With r2SCAN-D4/SMD//B3LYP-D4, we obtain for the aqueous cleavage of the Si-As bond of SiH2(OH)-AsH2 (a cluster model of arsenic-doped silicon) by NH2O⁻ (3 further explicit waters, etchant at 1 mol/L, associative path) (remark: this method missed its lab check; in ωB97M-V/SMD it lies below a neighboring minimum, so is no barrier from that side) a relative free energy of TS2 at 25 °C (Si-As cleavage, separated reactants taken as zero) of -5.5 kJ/mol. Calculations on the aqueous cleavage of the Ge-O bond of GeH2(GeH3)-OH (a cluster model of germanium) by F⁻ (3 further explicit waters, etchant at 1 mol/L, associative path) with LC-ωPBE-D3(BJ)/SMD//B3LYP-D4 (remark: this method missed its lab check; no saddle was found, so a constrained structure stands in for it; in ωB97M-V/SMD it lies below a neighboring minimum, so is no barrier from that side) yield a relative free energy of TS2 at 25 °C (Ge-O cleavage, separated reactants taken as zero) of 83.4 kJ/mol. Calculations on the aqueous cleavage of the Al-O bond of Al(OH)2(H2O)-OSi(OH)3 (a cluster model of a silicate of Al) by acetic acid (3 further explicit waters, etchant at 1 mol/L, a path on which the metal first binds the new group) with ωB97M-V/C-PCM//B3LYP-D4 (remark: this method missed its lab check; in ωB97M-V/SMD it lies below a neighboring minimum, so is no barrier from that side; includes the metal's uptake of water; the metal may hold too few waters; forms with a further bridge, which can be much lower, were left out) yield a G(TS2) − G(separated reactants) for H transfer at 25 °C of -13.2 kJ/mol. Calculations on peracetic-acid-mediated oxidation of the Si-Si bond of Si(OH)$_3$-Si(SiH$_3$)$_2$GeH$_3$ (cluster model for SiGe) in water (3 further explicit waters, etchant at 1 mol/L, multistep oxidation) with r2SCAN-D4/SMD//B3LYP-D4 (remark: this method missed its lab check; in ωB97M-V/SMD it lies below a neighboring minimum, so is no barrier from that side) yield a G(TS2) − G(separated reactants) for H transfer at 25 °C of 35.0 kJ/mol.